Calculated properties

r²SCAN+rVV10 predicts that the (001) surface of wolframite InTaO4 (P2/c) (10.4 Å film) has a surface formation energy of 1.75 J/m2.
LDA gives a (110) slab of rock-salt zirconium nitride (9.6 Å thin film) (remark: doubtful: it includes the strain energy of another functional's geometry) a surface formation energy of 3.06 J/m2.